DFT results

DFT (r2SCAN) run on germanium occupying the silicon site at the interface of GaP grown on (001)-oriented silicon, 1.69×10¹⁴ cm⁻² finished: segregation energy (from the interior of Si) = -0.04 eV, shift of the band offsets (GaP less Si) = -0.01 eV
r2SCAN+rVV10 run on GeO₂ (101̄0) [P3₁21]/SrMg₂Sb₂ (101̄1) [P3̄m1] finished: work of separation = 1.71 J/m², shortest distance across = 1.89 Å, interface dipole = 3.08 eV
DFT (r2SCAN) run on a-HfSiO₄ with a crystalline MoWN₂ metal gate, with 7 interfacial O atoms per nm² (remark: a learned potential made the glass) finished: work function of the parted electrode = 5.073 eV
r2SCAN+rVV10 run on AgInSe₂ (110) [I4̄2d]/Sb₂TeSe₂ (0001) [R3m] finished: work of separation = 0.22 J/m², shortest distance across = 3.58 Å
r2SCAN with HSE06 band edges run on YTe/CdTe (001) (remark: this method failed its lab check) finished: electron barrier = 0.10 eV, hole barrier = 1.14 eV
r2SCAN+rVV10 run on Cs₂SnCl₆ (100) [Fm3̄m]/SnO (001) [P4/nmm] finished: work of separation = 0.15 J/m², shortest distance across = 3.85 Å, interface dipole = -0.49 eV
r2SCAN+rVV10 run on YSb (100) [Fm3̄m]/ZnO (101̄0) [P6₃mc] finished: shortest distance across = 2.22 Å, interface dipole = -0.46 eV
DFT (r2SCAN) run on Ru₂Si/6H-SiC (0001̄) finished: interface energy = 1.50 J/m²
r2SCAN+rVV10 run on Pnma LaLuO3(100) on P-6m2 WC(10-10) (remark: an idealized interface; this method failed its lab check) finished: inverse interface capacitance with relaxed ions = 0.6 m²/F, added equivalent oxide thickness with relaxed ions = 0.2 Å
r2SCAN+rVV10 run on ErMg (110) [Pm3̄m]/Te (101̄0) [P3₁21] finished: shortest distance across = 2.70 Å, interface dipole = -0.92 eV
DFT (r2SCAN) run on PdH/3C-SiC (100) finished: interface energy = 0.38 J/m²
a dielectric-dependent hybrid + SOC run on PbTiO3/Ba0.5Sr0.5GeO3 on PbTiO3(001) finished: hole barrier from the first layer into the second = 0.867 eV, theoretical first layer's gap = 2.467 eV, theoretical second layer's gap = 1.227 eV
r2SCAN+rVV10 with HSE06 band edges run on Cd (0001) on a Hf-terminated orthorhombic perovskite-structured SrHfO₃ (010) substrate finished: electron barrier = 2.32 eV
r2SCAN+rVV10 run on YScO₃ (001) [Pnma]/Ag (110) [Fm3̄m] (remark: this method missed its lab check) finished: electronic permittivity of the film along the normal = 4.44
r2SCAN+rVV10 with HSE06 band edges run on BeTe (110) [F4̄3m] deposited on Si (110) [Fd3̄m], fit 3 (remark: this method missed its lab check) finished: valence offset (film less substrate) = -0.31 eV, conduction offset (film less substrate) = 0.95 eV
r2SCAN+rVV10 run on GaN (110) [F4̄3m]/Ga₂O₃ (100) [C2/m] finished: work of separation = 1.52 J/m², shortest distance across = 1.98 Å, interface dipole = 0.71 eV
r2SCAN+rVV10 with HSE06 band edges run on Sb₂S₃ (100) [Pnma] deposited on TlF (100) [Pbcm] finished: valence offset (film less substrate) = 0.34 eV, conduction offset (film less substrate) = -1.37 eV
r2SCAN with HSE06 band edges run on ReB₂/InAlAs₂ (110) (remark: this method failed its lab check) finished: electron barrier = 0.18 eV, hole barrier = 1.18 eV
r2SCAN+rVV10 run on monolayer HfSe2 on WSi2(110) finished: unrelaxed work of separation = 0.760 J/m², spacing = 2.805 Å, work function of the contact = 4.285 eV, change of vacuum level on adding the sheet = 0.554 eV
DFT (r2SCAN) run on S in place of Si at the interface of TiSi(111) on Si(001), 0.56×10¹⁴ per cm² (remark: an idealized interface; this method failed its lab check) finished: segregation energy (from the interior of Si) = -2.53 eV, segregation energy (from the interior of TiSi) = -1.14 eV, shift of the electron barrier (doped less clean) = -0.02 eV
r2SCAN+rVV10 run on P-3m1 Sc2C(01-11) on Pmc21 AlGaN2(010) [wurtzite (10-10)] finished: shortest distance across = 2.10 Å, interface dipole = -0.89 eV
r2SCAN+rVV10 run on Re (0001) on a N-terminated ε-Fe2N-structured Ta₂N (112̄1) substrate finished: work of separation = 3.61 J/m², work of adhesion (at most twice the metal's surface energy) = 3.61 J/m², contact angle = 83 degrees, spacing = 1.39 Å
r2SCAN+rVV10 with HSE06 band edges run on P-4m2 CdZnTe2(100) [zincblende (110)] on R-3c LaAlO3(10-14) finished: valence offset (film less substrate) = 2.84 eV, conduction offset (film less substrate) = -0.88 eV
r2SCAN+rVV10 with HSE06 band edges run on Pd₃P₂S₈ (0001) [P3̄m1] deposited on InN (101̄0) [P6₃mc] finished: valence offset (film less substrate) = -1.42 eV, conduction offset (film less substrate) = 0.42 eV
r2SCAN+rVV10 run on Ga₂O₃ (0001) [R3̄c]/Au (111) [Fm3̄m] (remark: this method missed its lab check) finished: static permittivity of the film along the normal = 17.8
r2SCAN+rVV10 with HSE06 band edges run on Th₃N₄ (0001) [R3̄m] deposited on SiSe₂ (100) [Ibam] finished: valence offset (film less substrate) = 1.53 eV, conduction offset (film less substrate) = 1.11 eV
r2SCAN+rVV10 with HSE06 band edges run on CaTi₂O₄ (001) [Cmcm] deposited on InS (010) [Pnnm] (remark: this method failed a lab check: a barrier's change between two metals on one substrate) finished: electron barrier = 0.81 eV, hole barrier = 1.07 eV
r2SCAN with HSE06 band edges run on a-HfO₂ with a Zr₃Ba metal gate (remark: a learned potential made the glass; doubtful) finished: hole barrier = 4.536 eV
r2SCAN+rVV10 run on Pnma CaSnO3(001) on F-43m AlAs(110) finished: work of separation = 2.02 J/m², shortest distance across = 1.84 Å, interface dipole = -1.11 eV
r2SCAN with hybrid band edges run on GaN/a-Be₀.₈In₀.₂O₁.₁ interface (remark: a learned potential made the glass) finished: hole barrier = 1.604 eV
r2SCAN+rVV10 with HSE06 band edges run on BaO₂ (001) [I4/mmm] deposited on Sr₂NBr (101̄1) [R3̄m] finished: valence offset (film less substrate) = -2.50 eV, conduction offset (film less substrate) = -1.52 eV
r2SCAN+rVV10 run on ScPd₃ (110) [Pm3̄m]/Sr₃As₄ (010) [Fdd2] (remark: this method failed a lab check: work of separation) finished: work of separation = 1.96 J/m²